Calculated properties

Compound; Symmetry; Case; Theory; Remark; Computed minimum direct band gap [eV]; measured
LiScI4; C2/m; -; rVV10; -; 1.384; -
triclinic Te₂As₂S; P-1; freestanding sheet, 1-layer; HSE06+D3(BJ); -; 0.961; -
orthorhombic RbTlAu₂I₄ (0 0 1); I222; 4.3 Å thick; PBEsol; -; 2.986; -
trigonal K₆O₂Se (11-20); P-31m; 6.9 Å thick; r2SCAN; -; 1.111; -
MgAgCl3; P21/m; (001) surface, 17.7 Å film; HSE06; -; 3.977; -
KBiSTe; R3m; -; HSE12; -; 2.286; -
orthorhombic HBiSe₂O₆; Cmc2₁; -; HSE12; -; 5.416; -
tetragonal ordered MgS₀.₈Se₀.₂ (1 0 0); I4/mmm; 3.7 Å thick; HSE06; -; 2.652; -
triclinic SnZnO₂ (0 0 1); P-1; 22.2 Å thick; LDA; -; 1.617; -
Li2S; Pnma; (010) surface, 3.8 Å film; r2SCAN; -; 3.114; -
In4P3Sb; -; (11-20) film, about 11 Å thick ({110} on the underlying cubic axes); HSE06; -; 1.409; -
monoclinic ordered HfSe₀.₅Te₁.₅; Pm; freestanding sheet, 3L; HISS; doubtful; 0.420; -
rhombohedral TaS₂H; R3m; freestanding sheet, 1-layer; SCAN; -; 3.222; -
cubic Rb₃CoH₆ (1 1 0); Fm-3m; 6.0 Å thick; HSE06; -; 2.670; -
orthorhombic Nb₃AsP₂ (1 0 0); Fdd2; 3.6 Å thick; HSE06; doubtful; 0.654; -
cubic IrAsTe; P2₁3; -; HSE06; -; 2.041; -
CaMgF₄; -; (001) slab, film thickness ~8 Å, plane indexed on the ordered lattice, H replacing the outermost F atoms; PBEsol; -; 4.627; -
orthorhombic ordered In₀.₆Ga₀.₄As₀.₆Sb₀.₄ (1 0 0); Imm2; 4.3 Å thick; HISS; -; 1.474; -
rhombohedral YLuO₃; R-3; -; PBEsol; -; 4.248; -
rhombohedral Cs₄BeP₂ (11-20); R-3m; 9.0 Å thick; HLE17; -; 0.813; -
Ca₃SnSe₄; -; (110) slab, parent-cubic {100} orientation, thickness of about 12 Å, with replacement of the outermost calcium by zinc; HSE06; -; 0.935; -
KAuC2; P4/mmm; -; HSE06; -; 3.025; -
monoclinic KAsF₆; C2/m; -; HSE06; -; 8.360; -
orthorhombic KTlCdSnTe₄; I222; -; HSEsol; -; 1.850; -
trigonal Sn₂Ge₃C (11-20); P3m1; 7.9 Å thick; r2SCAN; doubtful: the gap is so narrow that the bands may be crossed or inverted; 0.133; -
orthorhombic Rb₂KOCl (1 1 0); Cmcm; 7.9 Å thick; HSE06; -; 1.690; -
monoclinic ordered PbS₀.₂₅Se₀.₇₅ (0 1 0); C2/m; 6.4 Å thick; HISS; doubtful; 0.911; -
antifluorite Mg₂Ge (1 1 0); -; 13.5 Å thick; HISS; -; 1.054; bulk Mg2Ge (antifluorite, Fm-3m): smallest direct gap = 1.64 eV (E0 transition at k = 0, tentative assignment, electroreflectance)
Bi2Sb3GaTe9; Cm; -; HSE06+D3(BJ); -; 0.637; -
rhombohedral PbAt₂; R-3m; freestanding sheet, 3L; rev-vdW-DF2; -; 1.699; -
orthorhombic MoSSe; Pmmn; freestanding sheet, 4L; HSE06+D3; -; 1.916; -
hexagonal SrAl₂As₂ (11-20); P6₃/mmc; 4.0 Å thick; PBEsol; -; 0.610; -